Task: estimate the r2SCAN+rVV10 result for the ligand transfer F* + NbCl5 → Cl* + NbFCl4, which hands Cl to a top Al atom (originally bonded to 6 F) on α-AlF₃(011̄2) at the hexacoordinated surface site (1.92 nm² surface cell).
Answer: ZPE correction to the activation energy from the adsorbed state -0.01 eV, ZPE correction to ETS (referenced to separated reactants) 0.02 eV, ZPE contribution to the adsorption energy of the unreacted adsorbed state 0.03 eV and ZPVE correction to ΔE_rxn (separated products relative to separated reactants) -0.01 eV

Task: estimate the r2SCAN result for substitutional Sc on the Al sublattice at the Al₃Sc(111)/N-terminated wurtzite AlN(0001̄) coincidence interface (one antisite atom per 1.16 nm², 4:13 coincidence of surface cells, 13.9° rotation, AlN strained by 3.2% and 3.2%) (remark: this method missed its lab check; an idealized interface, with no sites tried inside the AlN; the conductor would break within itself first; the fracture surfaces are metastable; includes a transfer of charge that parted faces wouldn't have).
Answer: Rice–Wang strengthening energy per antisite atom on the AlN fracture surface (positive if strengthening, negative if embrittling) -4.21 eV and antisite-induced change in the work of separation per area, AlN fracture surface -0.58 J/m²

Task: estimate the HSE06 on r2SCAN geometries result for an O atom (bonded to 1 Ga and 2 Zn; 3.46 Å from the defect) at an O vacancy holding one H (charge +1; as H on metal; the missing O was bonded to 2 Ga and 2 Zn; nearest metals Ga at 1.8 Å, Ga at 2.1 Å, Zn at 2.4 Å, Zn at 2.4 Å and Zn at 3.5 Å) in amorphous ternary oxide containing gallium and zinc in a mole ratio of 1 to 1 (remark: such values missed their lab check; a learned potential made the glass).
Answer: nuclear quadrupole coupling constant C_Q of ¹⁷O 5.28 MHz

Q: What does optB88-vdW//rev-vdW-DF2 give for the reaction Mo(CH2CHCH2)Cp(CO)2* + O* → Mo(CH2CHCH2)Cp(CO)* + CO2* on Mo(321) (remark: the same calculation in rev-vdW-DF2 missed its lab check; an adsorbate's ring lies on the surface, and has nearly left its metal; the barrier may be too low, as DFT didn't follow the whole path)?
A: The E_act vs. separately adsorbed reactants is 2.31 eV.

Q: What does binary-encounter-Bethe (BEB) theory on G0W0 levels//ωB97X-D3(BJ) give for gaseous Hf(OMe)4(NMe3) (name: tetramethoxo(trimethylamine)hafnium) (remark: not checked against measurements)?
A: The maximum total electron ionization cross section σ_max is 36.7 Å² and the electron energy at the ionization cross section maximum is 78 eV.

Task: estimate the PBEsol result for a Nᵢ center in wurtzite BeO (in the most stable geometry along its diffusion pathway) (remark: not checked against measurements).
Answer: relaxation volume (charge state -3, electron reservoir at the VBM) 23.2 Å^3 and V_rel (q = -3, EF = CBM) 0.1 Å^3

Task: estimate the HSE06 + transition-state theory with r2SCAN prefactors result for the chlorine-on-oxygen substitutional defect in amorphous indium-gallium-zinc oxide (In:Ga:Zn molar ratio of 4:2:3) (site-averaged) (remark: a learned potential made the glass; not checked against measurements; a lower hop is often missed; one hop doesn't show how mobile it is).
Answer: log10 ν for the lowest-barrier Cl move to another site, ν in s⁻¹, q = +1, at 100 °C -8.5, log10 ν for the lowest-barrier Cl move to another site, ν in s⁻¹, q = +1, at 250 °C -2.5 and log10 ν for the lowest-barrier Cl move to another site, ν in s⁻¹, q = +1, at 400 °C 0.8

Q: What does RPBE ΔSCF on r2SCAN+rVV10 geometries give for a Cl atom (in CH3AlCl; bonded to Al, and to Ti of the surface) of the adsorbed product of the step AlMe2Cl → AlMeCl* + Me* on clean TiN(100) surface (adsorbed at an areal density of 0.86/nm²) (remark: not checked against measurements; the program warned about the relaxation's electronic state; the product may have lower forms)?
A: The core-level Cl 2p3/2 binding-energy shift (relative to Cl bonded to Al in gaseous AlMe2Cl, after adding the adsorbate-free surface's work function) is -3.11 eV.

Q: What does HSE06 on r2SCAN geometries give for an O atom (bonded to 3 In and 1 Zn; 3.64 Å from the defect) at an O vacancy (charge +2; the missing O was bonded to 1 In, 1 Ga and 1 Zn; nearest metals Ga at 2.1 Å, Zn at 2.1 Å, In at 2.2 Å, Ga at 3.1 Å and Ga at 3.3 Å) in amorphous In-Ga-Zn-O (In:Ga:Zn = 3:2:1) (remark: such values missed their lab check; a learned potential made the glass)?
A: The nuclear quadrupole coupling constant C_Q of ¹⁷O is 2.63 MHz.

Q: What does HSE06 ΔSCF on r2SCAN geometries give for an O atom (neighbours Ga at 1.89 Å (which has 4 O), Zn at 1.91 Å (3 O), Zn at 2.08 Å (4 O), Zn at 2.11 Å (4 O); 2.95 Å from the defect) at an O vacancy holding one H (charge +1; as H on metal; the missing O was bonded to 1 Ga and 2 Zn; nearest metals Ga at 1.8 Å, Zn at 1.9 Å, Zn at 2.6 Å, Zn at 3.4 Å and Ga at 3.4 Å) in amorphous ternary oxide containing gallium and zinc in a mole ratio of 1 to 2 (remark: not checked against measurements; a learned potential made the glass; without the cell's charged background, about 0.2 eV higher per unit of positive charge)?
A: The EB(O 1s) − ⟨EB(O 1s, defect-free film)⟩ is 0.69 eV.

Task: estimate the r2SCAN result for an In atom (bonded to 5 O; to 4 O without the defect; 2.54 Å from the defect) at interstitial H (charge -1; as a hydroxyl; nearest metals In at 2.5 Å, In at 2.6 Å, In at 2.8 Å, In at 2.9 Å and In at 3.0 Å) in In₂O₃ in the amorphous state (remark: such values missed their lab check, which had only other elements; a learned potential made the glass; it may ionize in a larger cell; metals trap two of the electrons, and in HSE06 such forms are almost never as stable as charge +1; includes a lasting rearrangement of the glass).
Answer: ¹¹⁵In quadrupole coupling C_Q (eQV_zz/h) -253 MHz and quadrupole asymmetry parameter η 0.73

Task: estimate the DD-r2SCAN result for the Cl_Se–N_Se center in zinc blende ZnSe (most stable geometry for each charge state) (remark: not checked against measurements).
Answer: defect relaxation volume for q = 0 -24.4 Å^3, lower bound over defect orientations of the formation energy change per unit tensile biaxial strain in the (001) plane, defect charge 0 66 meV/%, max. slope of formation energy vs. (001) biaxial tensile strain across orientational variants of the defect, charge 0 93 meV/%, lowest slope of formation energy vs. tensile strain among defect orientations, uniaxial stress along [110], charge 0 17 meV/% and strain derivative of the defect formation energy for uniaxial stress along [110] (tensile strain positive), charge state 0, maximum over defect orientations 53 meV/%